Computed values

We ran revPBE+D3(BJ) on HgCd2SeTe2 (space group I-4m2) and found that its C44 is 16.39 GPa, its VRH Poisson's ratio is 0.384, its longitudinal sound velocity vl (polycrystalline) is 3.058 km/s, its polycrystalline transverse sound velocity is 1.329 km/s and its Debye temperature (elastic) is 140.2 K.

We ran DFT (LDA) on Ru2SrCaO6 (space group Amm2) and found that its total magnetic moment per atom is 0.0 μB per atom.